Calculated properties

SnRh [P2_13, #198], crystal structure from r2SCAN by r2SCAN + spin-orbit coupling => G/A (ballistic) across (001) 0.151 ×10¹⁵ S/m², G/A (ballistic) across (110) 0.154 ×10¹⁵ S/m², G/A (ballistic) across (111) 0.155 ×10¹⁵ S/m²
one P atom filling a single Al vacancy 4.4 Å beneath the Al/Ir-terminated (110) facet of IrAl by RPBE on rescaled rev-vdW-DF2 geometries (remark: the same calculation in rev-vdW-DF2 missed its lab check on pure metals) => E_form(P_Al) with respect to PH3(g) − 3/2 H2(g) and solid Al 2.87 eV